DFT results

We ran PET-OMat-S (machine-learned potential) on MoTa<sub>2</sub>O<sub>8</sub> (Cmm2) (+6.75% shear strain between [010] and [001]) and found that its shear stress component is 3.621 GPa.